Formula & Symmetry & System & Method & Remark & Phonon cutoff energy [meV] \\
\hline
ceria (CeO$_2$) & Fm-3m & electrons in the conduction band & PBEsol on HSE06 bands + spin-orbit coupling & At their thermal speed the carriers would travel less than 0.5 nm between collisions, so transport in bands, which the calculation assumes, doesn't hold & 71 \\
orthorhombic Ge3 Sc1 & Cmcm & - & r²SCAN & - & 33 \\
orthorhombic Co1 Sb1 Te1 & Pmn2$_1$ & - & r²SCAN & - & 33 \\
hexagonal Cu1 Ni1 Sb2 Sr2 & P-6m2 & - & PBEsol + spin-orbit coupling & - & 27 \\
tetragonal Lu1 Sn2 Zn1 & P4/nmm & - & r²SCAN & - & 22 \\
hexagonal Pd$_2$Ge & P-62m & - & r²SCAN & - & 33 \\
tetragonal Al2 As1 Sb1 & P-4m2 & electrons in the conduction band & PBEsol on HSE06 bands & - & 46 \\
cubic Cd1 Er1 Ni4 & F-43m & - & r²SCAN & - & 38 \\